DFT results

At the PET-OMAD-S (machine-learned potential) level, SnSi3C2Ge2 in Cm (+0.5% biaxial strain in the (010) plane) shows an elastic strain energy of 0.503 meV/atom and a ⟨σ_∥⟩ (tension positive) of 0.972 GPa. According to PET-MAD-S 1.6 (machine-learned potential), AlNi2Hf2 in P4/mbm (+1.6% biaxial strain in the (001) plane) has an atomic volume of 16.1 Å³/atom.